DFT results

formula; symmetry; method; theoretical band gap [eV]
vanadium disulfide (VS2); P63mc; r2SCAN+rVV10; 0.00
RbLiUTe3; P21/m; r2SCAN+rVV10; 0.00
InSiP3; Pnma; hybrid DFT (HSE06); 0.50
BOF; Cm; r2SCAN+rVV10; 7.89
Sc12FeIn3; Cmmm; DFT (r2SCAN); 0.00
magnesium cobaltite (MgCo2O4); Fd-3m; GW (G0W0 from r2SCAN); 2.67
CrCoRh2; Pmmm; DFT (r2SCAN); 0.00
Rb2NaCaBr5; Cmc21; hybrid DFT (HSE06); 5.36
Cs2KGdCl6; Fm-3m; r2SCAN+rVV10; 4.61
Rb2O2H2SeCl4; Cmc21; hybrid DFT (HSE06); 3.78
Tl6BrCl5; C2/m; hybrid DFT (HSE06); 2.94
Cu2AuAlSe4; I-42m; hybrid DFT (HSE06); 0.00
(H3O)2ZrF6; C2/c; hybrid DFT (HSE06); 8.68
Ba4Pt3O9; P1; hybrid DFT (HSE06); 3.32
C14H11N3S; C2; hybrid DFT (HSE06); 3.34
zinc aluminum telluride (ZnAl2Te4); P-42m; hybrid DFT (HSE06); 2.27